Computed values

## Ba2Ag3Zn4Sn (P-4m2)
r²SCAN results
interband ε$_2$ at 3 eV: 6.3
interband ε$_2$ at 5 eV: 4.5

## Rb$_2$GdF$_6$ (P$\bar{6}$2m, hexagonal)
r²SCAN results
interband ε$_2$ at 3 eV: 0.00
interband ε$_2$ at 5 eV: 0.00

## La2Ru2Ge2B (C2/m)
r²SCAN results
interband ε$_2$ at 0.5 eV: 30
interband ε$_2$ at 0.75 eV: 24
interband ε$_2$ at 1 eV: 18
interband ε$_2$ at 1.25 eV: 19
interband ε$_2$ at 1.5 eV: 16
interband ε$_2$ at 2 eV: 17

## NiCu$_3$ (Imm2, orthorhombic)
r²SCAN results
interband ε$_2$ at 0.5 eV: 33
interband ε$_2$ at 0.75 eV: 36
interband ε$_2$ at 1 eV: 37
interband ε$_2$ at 1.25 eV: 30
interband ε$_2$ at 1.5 eV: 25
interband ε$_2$ at 2 eV: 18